We ran r2SCAN on a neutral La vacancy (next to 3 Pd) in La8PtPd5 (space group I-4) (28-atom cell) and found that its density of states within about 0.4 eV of the Fermi level is 0.867 states/eV per atom.

When a (100)-oriented surface of CaYIr2Ga (space group Imm2) (t_film = 10.1 Å) is calculated with r2SCAN, the surface energy is 1.35 J/m².

We ran r2SCAN on a neutral O interstitial in Hf3Pd4Ge2Si2 (space group C2/m) (33-atom cell, from the pure elements) (remark: doubtful) and found that its formation energy is -2.24 eV.

We ran PBEsol on VFe4Al3 (space group P4/mmm) and found that its density of states within about 0.4 eV of the Fermi level is 0.823 states/eV per atom and its largest spin moment on one atom is 0.729 μB.

We ran r2SCAN on Li substituting for Cu (6-fold site) in Ni3Cu3S8 (space group R-3m) (1 in 6) and found that its lattice constant a is 6.806 Å, its lattice constant c is 16.41 Å, its mean distance from the doped site to its 6 nearest neighbours is 2.365 Å and its change in volume per atom is -0.138 %.

When a neutral N vacancy (next to 6 Ti) in Zr2Ti2CrN5 (space group R3m) (40-atom cell, from the pure elements) is calculated with r2SCAN, the formation energy is 3.17 eV.

When RuAgSn4 (space group Fmmm) is calculated with rMS-RPBEl, the density of states within about 0.4 eV of the Fermi level is 0.373 states/eV per atom.

When the neutral V_Sn defect in HfZrSn (space group Pnma) (24-atom supercell, referenced to the pure elements) is calculated with vdW-DF2 (remark: doubtful: it includes the strain energy of another functional's geometry), the formation energy is 2.18 eV.

When Ba2SrIn2P4 (space group C2/m) is calculated with MACE-MPA-0+D3(BJ) (machine-learned potential), the volume is 27.6 Å³ per atom.

We ran PBEsol on a (100)-oriented surface of NbNiGe (space group Pnma) (t_film = 6.2 Å) and found that its calculated band gap is 0.00 eV.

We ran HSE12 on a (0001)-oriented surface of Pt3Al2 (space group P63/mmc) (t_film = 13.0 Å) and found that its calculated band gap is 0.00 eV.

We ran optPBE-vdW on Ba2AlTe4 (space group P21/m) (remark: doubtful) and found that its density of states within about 0.4 eV of the Fermi level is 0.044 states/eV per atom.

When the neutral V_Se defect (site 3 of 3) in HfZrSSe3 (space group P2/m) (supercell of 24 atoms) is calculated with LDA (remark: doubtful: the moment doesn't fit the electron count, so bands are partly filled on this k-mesh), the net spin moment of the cell is 1.575 μB and the largest spin moment on one atom is 0.423 μB.

When Ga substituting for Mn (11-fold site) in Mn2Ge (space group P63/mmc) (1 in 24) is calculated with r2SCAN+rVV10, the density of states within about 0.4 eV of the Fermi level is 0.553 states/eV per atom, the spin polarisation near the Fermi level is -27.74 %, the net spin moment of the cell is 74.51 μB and the largest spin moment on one atom is 3.572 μB.

We ran HSE06 on a neutral S vacancy in HfGaS (space group P4/nmm) (48-atom cell) and found that its density of states within about 0.4 eV of the Fermi level is 0.268 states/eV per atom.

We ran PBE0 on the N_O defect (site 4 of 4) in ScTaO4 (scandium tantalate) (space group P21) (x_N = 6.25%) and found that its calculated gap between filled and empty levels is 3.351 eV, its net spin moment of the cell is 1 μB and its largest spin moment on one atom is 0.527 μB.

When a neutral Ta vacancy in TaPd6Al (space group P4/mmm) (32-atom cell) is calculated with r2SCAN, the density of states within about 0.4 eV of the Fermi level is 0.548 states/eV per atom.

When the Sb_Si defect in SrTiSi2O7 (space group Cmcm) (substituted fraction x = 1/8) is calculated with r2SCAN+rVV10, the substitution energy is 6.58 eV.

When Cu3Sn2Bi (space group P63/mmc) is calculated with r2SCAN, the density of states within about 0.4 eV of the Fermi level is 0.385 states/eV per atom.

We ran BLYP on a (100)-oriented surface of CaRhGeSi2 (space group I4mm) (t_film = 8.3 Å) (remark: doubtful: it includes the strain energy of another functional's geometry) and found that its surface energy is 0.55 J/m².

When Os substituting for Fe in FePd5Au2 (space group I4/mmm) (1 in 4) is calculated with TM, the density of states within about 0.4 eV of the Fermi level is 1.022 states/eV per atom, the spin polarisation near the Fermi level is -6.91 %, the net spin moment of the cell is 2.312 μB and the largest spin moment on one atom is 3.365 μB.

When VZrCN (space group R-3m) is calculated with MACE-MPA-0 (machine-learned potential), the volume is 10.8 Å³ per atom.

We ran r2SCAN+D3(BJ)-ATM on a neutral Ga vacancy (site 2 of 5) in Ga5AlP2As4 (space group P3m1) (36-atom cell, from the pure elements) (remark: doubtful) and found that its formation energy is 4.59 eV.

When Hf2Au3 (space group P4/nmm) is calculated with PET-OMat-S (machine-learned potential), the elastic constant C44 is 71.90 GPa and the Poisson's ratio (Hill average) is 0.328.

When a (101)-oriented surface of anatase (titanium dioxide) (t_film = 7.0 Å) is calculated with HSE06, the mean distance to the nearest neighbour is 1.841 Å, the distance between the film's outermost nuclei is 5.767 Å and the shortest distance between two atoms is 1.771 Å.

We ran PET-MAD-S 1.6 (machine-learned potential) on the Sn_Bi defect (site 2 of 4) in La4Ni3Bi8 (space group P-4m2) (substituted fraction x = 1/16) and found that its substitution energy is 0.31 eV.

When the Tl_Al defect in Sc2AlSi2 (space group P4/mbm) (substituted fraction x = 1/6) is calculated with HSE06, the substitution energy is 1.46 eV.

When BaAuSn (space group Imm2) is calculated with PBEsol, the volume is 28.0 Å³ per atom.

We ran PBEsol on the Cl_Se defect in Sc4As3Se (space group Pm-3m) (substituted fraction x = 1/4) and found that its density of states within about 0.4 eV of the Fermi level is 0.277 states/eV per atom.

We ran r2SCAN on the Mn_Si defect (site 2 of 4) in 8H-silicon carbide (x_Mn = 3.12%) and found that its lattice constant a is 3.082 Å, its lattice constant c is 20.18 Å, its mean distance from the doped site to its 4 nearest neighbours is 1.961 Å and its change in volume per atom is 0.414 %.

When the neutral v_O defect (site 1 of 2) in TiVO3 (space group R32) (40-atom supercell, referenced to the pure elements) is calculated with HSE06 (remark: not the ground state; doubtful: it includes the strain energy of another functional's geometry), the formation energy is 5.99 eV.

When a sheet of MgBrAt (space group C2/m) (1 layer) is calculated with LDA (VWN), the electron effective mass is 0.24 electron masses.